Simulation summary

Calculations on neutral magnesium on the cadmium site (site 1 of 2) in MgCd2Zn3Se6 (space group P3m1) (supercell size: 36 atoms, reference: pure elements) with r²SCAN yield an E_form of -1.50 eV. With r²SCAN+D4, we obtain for a neutral oxygen vacancy (site 3 of 4) in CuZn2P2O8 (space group P-1) (supercell size: 26 atoms, reference: pure elements) (remark: doubtful: it includes the strain energy of another functional's geometry) an E_form of 4.96 eV. With MACE-MPA-0 (machine-learned potential), we obtain for the neutral phosphorus self-interstitial in InGa3Al2P6 (space group C2) (supercell size: 36 atoms, reference: pure elements) an E_form of 2.42 eV. With HSE06, we obtain for neutral helium in an interstitial position in Nb2Ni2GeSi (space group P4mm) (supercell size: 24 atoms, reference: pure elements) (remark: doubtful: it includes the strain energy of another functional's geometry) an E_form of 4.07 eV. With r²SCAN, we obtain for a neutral Cr-on-Ti antisite in Cr2TiO4 (space group Fddd) (28-atom cell, from the pure elements) an E_form of 3.75 eV. With N12, we obtain for a neutral Cs vacancy in CsBeBr3 (space group R3m) (35-atom cell, from the pure elements) (remark: doubtful: it includes the strain energy of another functional's geometry) an E_form of 4.66 eV. Calculations on neutral tellurium on the phosphorus site in UPTe (space group I4/mmm) (supercell size: 30 atoms, reference: pure elements) with r²SCAN (remark: doubtful: it includes the strain energy of another functional's geometry) yield an E_form of -0.39 eV. With GGA-PBEsol, we obtain for a neutral Kr interstitial in IrAl5 (space group I4/mcm) (24-atom cell, Ir-rich) an E_form of 5.86 eV.